Simulation summary

At the vdW-DF2 level, monoclinic ZrTiS<sub>2</sub>Se<sub>2</sub> (space group P2/m, monoclinic) shows a volume per atom of 25 A^3/atom.
According to r²SCAN, rhombohedral CrSnO<sub>2</sub> (chromium tin oxide) (space group R-3m, rhombohedral) has a density of states N(E) averaged over approximately E<sub>F</sub> ± 0.4 eV of 0.116 states/eV per atom, an electron spin polarization in an energy window around E<sub>F</sub> of -0.28 % and a max. atomic spin moment m<sub>s</sub> of 2.630 μ_B.
At the DFT-LDA level, a (001) slab of tetragonal Ag<sub>4</sub>Si (silver silicide) (space group P-42<sub>1</sub>c, tetragonal) (thickness t = 8.6 Å) shows a density of states N(E) averaged over approximately E<sub>F</sub> ± 0.2 eV of 0.364 states/eV per atom.
According to PET-OMAD-S (machine-learned potential), Nb2W4Mo3 (space group P-3m1) has a Voigt–Reuss–Hill shear modulus of 91.93 GPa, a Hill-averaged Young's modulus of 245.8 GPa, an elastic constant C<sub>11</sub> of 369.6 GPa, an elastic constant C<sub>12</sub> of 188.4 GPa, an elastic constant C<sub>13</sub> of 194.3 GPa and an elastic constant C<sub>33</sub> of 363.9 GPa.